First-principles data

Within r²SCAN, cubic BN (F-43m) containing 1.3×10²¹ cm⁻³ substitutional Si on B sites (1.56% site fraction) (periodic array of neutral dopants, at the undoped r2SCAN lattice, site symmetry -43m) (remark: not checked against measurements) is found to have a mean Si nearest-neighbour bond length of 1.681 Å, an off-centre displacement of silicon of 0.00 Å and an average nearest-neighbor distance of the replaced atom in the undoped crystal of 1.563 Å.